Simulation summary

ZrFe3Ge2 (P21/m); r2SCAN; largest atomic moment 2.93 μB; magnetisation 1.02 T; size of the spin polarisation at Fermi level 14 %; lead of parallel spins over the best other order 11 meV per magnetic atom
BaIn4Se7 (Pc); r²SCAN+rVV10; theoretical band gap 1.67 eV